Calculated properties

At the RPBE//r2SCAN+rVV10 level, the etch step (*O)SiF3 + ClF3(g) → *OClF2 + SiF4(g) (ClF3 breaking the last Si-O back bond; once the site has reacted with 2 HF) on α-cristobalite SiO2(101) with 4.9 single silanols per nm² (1.63 nm² cell) (remark: not checked against measurements; a better way to the gas may need less) shows a desorption energy E_des of the volatile product of -0.33 eV.
At the HSE06-D3(BJ)//r2SCAN+rVV10 level, the etch step *Al + *NH2 + HBr(g) → *Al-Br + NH3(g) (HBr turning NH2 into NH3; once the site has reacted with 1 HBr) on AlN(10-10) surface with one terminal Al-F bond per top-layer Al and one terminal N-H bond per top-layer N (0.93 nm² cell) (remark: not checked against measurements; includes a rearrangement after desorption; includes the relief of any strain from the step before; the reference surface relaxed to a lower form) shows a desorption energy E_des of the volatile product of -2.04 eV.
At the HSE06-D3(BJ)//r2SCAN+rVV10 level, the etch step *OH + *OH → *O + H2O(g) (H2O forming from OH and a neighbouring OH; once the site has reacted with 2 HF) on bare hexagonal La2O3(0001) (1.20 nm² cell) (remark: not checked against measurements; other bonds change too) shows a desorption energy E_des of the volatile product of 0.79 eV.
According to RPBE//r2SCAN+rVV10, the ligand transfer F* + Si(CH3)3(NMe2) → NMe2* + SiF(CH3)3, which hands NMe2 to a top In atom (originally bonded to 6 F) on InF3(01-12) facet (1.17 nm² cell) (remark: not checked against measurements; includes a rearrangement after desorption) has a desorption energy of the product molecule of -0.69 eV.
At the r2SCAN+rVV10 level, the etch step *TiI3 + *I → TiI4(g) (the Ti is an adatom, and takes I from the terrace) on Ti(0001) with 3.4×10¹⁴ cm⁻² I adsorbed on the terrace (1.19 nm² cell) (remark: not checked against measurements; other bonds change too; r2SCAN+rVV10's magnetism here may be an artefact; the reference surface isn't in its lowest form) shows a desorption energy of the product molecule of 6.13 eV.
According to HSE06-D3(BJ)//r2SCAN+rVV10, the etch step (*N)2Si(OH)2 + H2O(g) + H2O(g) → (*N)Si(OH)3 + *NH + H2O(g) (H2O breaking the Si-N back bond, with a second H2O as the proton's relay; once the site has reacted with 1 H2O) on Si3N4 (amorphous, surface NH2: 4.3 nm⁻², surface NH: 4.3 nm⁻²) (at the Si that starts bonded to O at 1.65, O at 1.66, N at 1.74 and N at 1.74 Å, whose 1.74 Å bond breaks, 1.16 nm² cell) (remark: not checked against measurements; a better way to the gas may need less; its edge-sharing tetrahedra may be unusually reactive; one patch of a glass that a learned potential made; one site of one small amorphous model; the surface is metastable, as it has a lower form) has a desorption energy E_des of the volatile product of 0.34 eV.
At the HSE06-D3(BJ)//r2SCAN+rVV10 level, the reaction O-Ti(NMe2)3* + H2O → O-Ti(NMe2)2(OH)* + HNMe2 (co-reactant's ligand exchange; following O-H* + Ti(NMe2)4 → O-Ti(NMe2)3* + HNMe2; the grafted Ti is bonded to two O of the surface) on hydroxylated m-ZrO2(-111) with 4.5 bridging OH per nm² (1.33 nm² cell) (remark: not checked against measurements; includes a rearrangement after desorption) shows a desorption energy of the gaseous byproduct of -0.23 eV.
According to ωB97M-V//r2SCAN+rVV10, the reaction Si-H* + Sb(NMe2)3 → Si-Sb(NMe2)2* + HNMe2 (ligand exchange on a hydrogen-ended surface) on Si(100)-(2×1)-H with singly H-terminated dimer atoms (1.18 nm² cell) (remark: not checked against measurements; includes a rearrangement after desorption) has a desorption energy E_des (gaseous product) of -0.26 eV.
According to rev-vdW-DF2//r2SCAN+rVV10, the etch step (*Ge)2(*SiH)Ge• + Cl2(g) → (*Ge)2(*SiH)GeCl + Cl(g) (the dangling bond taking Cl from Cl2) on Si0.5Ge0.5(100)-(2×1), with one H on each dimer atom (1.22 nm² cell) (remark: not checked against measurements; one random arrangement of the alloy; other bonds change too) has a desorption energy E_des of the volatile product of 1.79 eV.
At the r2SCAN+rVV10 level, the reaction NH3(g) + CH3* → NH2* + CH4(g) (exchange with a surface group; the molecule's H atom bonds to the surface group's C atom, and the rest of the molecule stays on the surface) at a surface Ga atom on −3.0% in-plane-strained GaN(0001) surface covered with H apart from the reacting site (H on three top atoms in four, a neighbouring Ga bears H, 0.99 nm² cell) (remark: not checked against measurements; includes a rearrangement after desorption) shows a desorption energy E_des (gaseous product) of -0.23 eV.
According to rev-vdW-DF2//r2SCAN+rVV10, the reaction O-H* + GaMe3 → O-GaMe2* + CH4 (first ligand exchange) on hydroxylated α-Al2O3(0001) slab carrying 5.1 terminal OH and 5.1 bridging OH groups per square nanometre (1.37 nm² cell) (remark: not checked against measurements; includes a rearrangement after desorption) has a desorption energy of the gaseous byproduct of -0.05 eV.
According to rev-vdW-DF2//r2SCAN+rVV10, the etch step *TaF + *F → TaF2(g) (the Ta is an adatom, and takes F from the terrace) on Ta(110) with 3.3×10¹⁴ cm⁻² F adsorbed on the terrace (1.23 nm² cell) (remark: not checked against measurements; the open-shell product is less sure) has a desorption energy of the product molecule of 4.56 eV and an energy cost of releasing the gaseous product from its lowest adsorbed form found of 5.19 eV.